| formula | space group | method | remark | net magnetic moment [μB/atom] |
|---|---|---|---|---|
| Ac5Ge3 | P63/mcm | r²SCAN | the magnetic order is undecided | 0.08 |
| NaPb2Br5 | I4/mcm | r2SCAN+rVV10 | - | 0.00 |
| dilead silicate | Cm | r²SCAN | - | 0.00 |
| Ti4MoSb | Cmmm | r²SCAN | - | 0.00 |
| yttrium iridium boride (YIrB2) | Pnma | r²SCAN | - | 0.00 |
| Pt2Ni3Si2S9 | C2/m | r²SCAN | - | 0.00 |
| lithium samarium sulfide (LiSmS2) | R-3m | r2SCAN+rVV10 | 4f moments left out | 0.00 |
| As2Te3O11 | P-1 | r2SCAN+D4 | - | 0.00 |
| rubidium strontium gold antimonide (RbSrAu2Sb2) | P-3m1 | r2SCAN+rVV10 | - | 0.00 |
| cadmium aluminum sulfide (CdAlS2) | C2/m | r2SCAN+D4 | - | 0.00 |
| LaKSiS4 | P21 | r2SCAN+rVV10 | - | 0.00 |
| SrO2 | I4/mmm | r2SCAN+rVV10 | - | 0.00 |
| hafnium tantalum selenide (Hf2Ta3Se2) | I4/mmm | vdW-DF3-opt2 | - | 0.00 |
| NaPS3 | R3c | r²SCAN | - | 0.00 |
| CaMgCd | P4/nmm | r²SCAN | - | 0.00 |
| α-phosphorus(V) nitride | C2/c | HSE | - | 0.00 |
| BeGeP2 | P-4m2 | r²SCAN | - | 0.00 |
| SrMg2Pd2 | Pnma | r²SCAN | - | 0.00 |
| LiLaOI2 | P4/nmm | r2SCAN+D4 | - | 0.00 |
| BeTeCl2 | I-4m2 | r2SCAN+rVV10 | - | 0.00 |
| Cs6HTe2F | Fm-3m | r2SCAN+rVV10 | - | 0.00 |
| titanium tantalum hydride (TiTaH3) | Pmm2 | GGA-PBEsol | - | 0.00 |
| Cs-Au compound CsAu3 | Cmcm | r²SCAN | - | 0.00 |
| NbPdSbO5 | Pm | r2SCAN+rVV10 | - | 0.00 |